gaseous InMe2(OCH2CF3), name: dimethyl(2,2,2-trifluoroethoxo)indium by ωB97M-V//ωB97X-D3(BJ) -> In 5p share of the extra electron's orbital in the relaxed anion 43 %, In 5s share of the extra electron's orbital in the relaxed anion 24 %, C 2p share of the extra electron's orbital in the relaxed anion 12 %, H 1s share of the extra electron's orbital in the relaxed anion 5 %, O 2p share of the extra electron's orbital in the relaxed anion 4 %, share of the extra electron's orbital in the relaxed anion that lies outside the free atoms' occupied shells 8 %
gaseous In(allyl), name: (allyl)indium by ωB97M-V//ωB97X-D3(BJ) -> In 5p share of the extra electron's orbital in the relaxed anion 97 %, root-mean-square radius of the extra electron's orbital in the relaxed anion 2.8 Å
gaseous InH, name: indium monohydride by ωB97M-V//ωB97X-D3(BJ) -> In 5p share of the extra electron's orbital in the relaxed anion 100 %, root-mean-square radius of the extra electron's orbital in the relaxed anion 2.9 Å
gaseous InMe2(OtBu), name: (tert-butoxo)dimethylindium by ωB97M-V//ωB97X-D3(BJ) -> In 5p share of the extra electron's orbital in the relaxed anion 42 %, In 5s share of the extra electron's orbital in the relaxed anion 23 %, C 2p share of the extra electron's orbital in the relaxed anion 12 %, O 2p share of the extra electron's orbital in the relaxed anion 5 %, H 1s share of the extra electron's orbital in the relaxed anion 4 %, share of the extra electron's orbital in the relaxed anion that lies outside the free atoms' occupied shells 9 %
gaseous In(OSiH3), name: (siloxo)indium by ωB97M-V//ωB97X-D3(BJ) -> In 5p share of the extra electron's orbital in the relaxed anion 96 %, root-mean-square radius of the extra electron's orbital in the relaxed anion 2.8 Å
gaseous InEt2(hmds), name: (bis(trimethylsilyl)amido)diethylindium (INCA-1) by ωB97M-V//ωB97X-D3(BJ) -> In 5p share of the extra electron's orbital in the relaxed anion 50 %, In 5s share of the extra electron's orbital in the relaxed anion 19 %, C 2p share of the extra electron's orbital in the relaxed anion 12 %, H 1s share of the extra electron's orbital in the relaxed anion 4 %, share of the extra electron's orbital in the relaxed anion that lies outside the free atoms' occupied shells 6 %, root-mean-square radius of the extra electron's orbital in the relaxed anion 2.2 Å
gaseous InMe(vinyl), name: methyl(vinyl)indium by ωB97M-V//ωB97X-D3(BJ) -> In 5p share of the extra electron's orbital in the relaxed anion 35 %, In 5s share of the extra electron's orbital in the relaxed anion 33 %, C 2p share of the extra electron's orbital in the relaxed anion 18 %, H 1s share of the extra electron's orbital in the relaxed anion 5 %, C 2s share of the extra electron's orbital in the relaxed anion 4 %, share of the extra electron's orbital in the relaxed anion that lies outside the free atoms' occupied shells 6 %
gaseous InMe2(StBu), name: (tert-butanethiolato)dimethylindium by ωB97M-V//ωB97X-D3(BJ) -> In 5p share of the extra electron's orbital in the relaxed anion 42 %, In 5s share of the extra electron's orbital in the relaxed anion 23 %, C 2p share of the extra electron's orbital in the relaxed anion 11 %, S 3p share of the extra electron's orbital in the relaxed anion 8 %, H 1s share of the extra electron's orbital in the relaxed anion 4 %, share of the extra electron's orbital in the relaxed anion that lies outside the free atoms' occupied shells 9 %
gaseous In(NMe3), name: (trimethylamine)indium by ωB97M-V//ωB97X-D3(BJ) (remark: more diffuse functions might bind the anion more; the ion is at best metastable) -> In 5p share of the extra electron's orbital in the relaxed anion 98 %, root-mean-square radius of the extra electron's orbital in the relaxed anion 3.0 Å
gaseous InHMeCl, name: chlorohydrido(methyl)indium by ωB97M-V//ωB97X-D3(BJ) -> In 5p share of the extra electron's orbital in the relaxed anion 49 %, In 5s share of the extra electron's orbital in the relaxed anion 22 %, H 1s share of the extra electron's orbital in the relaxed anion 8 %, C 2p share of the extra electron's orbital in the relaxed anion 6 %, Cl 3p share of the extra electron's orbital in the relaxed anion 6 %, share of the extra electron's orbital in the relaxed anion that lies outside the free atoms' occupied shells 7 %
gaseous InMe2Et, name: ethyldimethylindium by ωB97M-V//ωB97X-D3(BJ) -> In 5p share of the extra electron's orbital in the relaxed anion 55 %, In 5s share of the extra electron's orbital in the relaxed anion 18 %, C 2p share of the extra electron's orbital in the relaxed anion 10 %, H 1s share of the extra electron's orbital in the relaxed anion 6 %, share of the extra electron's orbital in the relaxed anion that lies outside the free atoms' occupied shells 8 %, root-mean-square radius of the extra electron's orbital in the relaxed anion 2.4 Å
gaseous In(CH2tBu)Cl2, name: dichloro(neopentyl)indium by ωB97M-V//ωB97X-D3(BJ) -> In 5p share of the extra electron's orbital in the relaxed anion 34 %, In 5s share of the extra electron's orbital in the relaxed anion 29 %, Cl 3p share of the extra electron's orbital in the relaxed anion 14 %, C 2p share of the extra electron's orbital in the relaxed anion 12 %, share of the extra electron's orbital in the relaxed anion that lies outside the free atoms' occupied shells 6 %, root-mean-square radius of the extra electron's orbital in the relaxed anion 2.2 Å
gaseous InMe2(nPr), name: dimethyl(propyl)indium by ωB97M-V//ωB97X-D3(BJ) -> In 5p share of the extra electron's orbital in the relaxed anion 57 %, In 5s share of the extra electron's orbital in the relaxed anion 17 %, C 2p share of the extra electron's orbital in the relaxed anion 10 %, H 1s share of the extra electron's orbital in the relaxed anion 5 %, share of the extra electron's orbital in the relaxed anion that lies outside the free atoms' occupied shells 7 %, root-mean-square radius of the extra electron's orbital in the relaxed anion 2.4 Å
gaseous InH2(NEtMe), name: (ethylmethylamido)dihydridoindium by ωB97M-V//ωB97X-D3(BJ) -> In 5p share of the extra electron's orbital in the relaxed anion 60 %, In 5s share of the extra electron's orbital in the relaxed anion 16 %, H 1s share of the extra electron's orbital in the relaxed anion 10 %, N 2p share of the extra electron's orbital in the relaxed anion 9 %, share of the extra electron's orbital in the relaxed anion that lies outside the free atoms' occupied shells 5 %, root-mean-square radius of the extra electron's orbital in the relaxed anion 2.3 Å